First-principles data

Crystal  Space group  Method  Result
Mn1 Ni14 Zn1  Amm2, orthorhombic  r2SCAN meta-GGA  number of electrons in occupied 3d states per Mn atom 5.7; mean energy of the filled manganese 3d states measured from the Fermi level -2.85 eV; number of electrons in occupied 3d states per Ni atom 8.8; mean energy of the filled nickel 3d states measured from the Fermi level -2.27 eV; number of electrons in occupied 3d states per Zn atom 9.9; mean energy of the filled zinc 3d states measured from the Fermi level -7.61 eV
Sr2CaGe2  P4/mbm  r2SCAN meta-GGA  B0 38 GPa
Au5 Y1  F4̄3m, cubic  r2SCAN meta-GGA  D(EF) 0.49 per eV per atom
MgZr3Pd12  P4/mmm  r2SCAN meta-GGA  ε2 at 0.5 eV excluding the intraband (Drude) term 38; ε2 at 0.75 eV excluding the intraband (Drude) term 15; ε2 at 1 eV excluding the intraband (Drude) term 5.4; ε2 at 1.25 eV excluding the intraband (Drude) term 7.3; ε2 at 1.5 eV excluding the intraband (Drude) term 18; ε2 at 2 eV excluding the intraband (Drude) term 43
Ag1 Al1 Ga4  C2/c, monoclinic  r2SCAN meta-GGA  ratio of absorption cross-section to particle volume for a small sphere suspended in water at wavelengths of 400 to 700 nm 5.4 μm²/μm³; ratio of absorption cross-section to particle volume for a small sphere suspended in water at wavelengths of 700 to 1350 nm 1.4 μm²/μm³
Ag1 Se1 Y2  Cmcm, orthorhombic  r2SCAN meta-GGA  ε1 at 633 nm -5.4; imaginary dielectric function ε2(633 nm) 7.3
Ag2SnSe2S  Cmc21  r²SCAN+rVV10  electron effective mass 0.08 m_e
Er2 Ho1 Li3 Se6  C2/m, monoclinic  r2SCAN meta-GGA  me* along b 0.40 m_e; electron m* (∥ a) 0.40 m_e; effective electron mass along c* 0.55 m_e